Formula  Space group  Functional  Remark  Magnetization M [μB/atom]
Mg3Bi2Te (magnesium bismuth telluride)  C2/m, monoclinic  r2SCAN+rVV10  -  0.00
Ca2CuSi (calcium copper silicide)  R3m, rhombohedral  r²SCAN  the magnetic order is undecided  0.06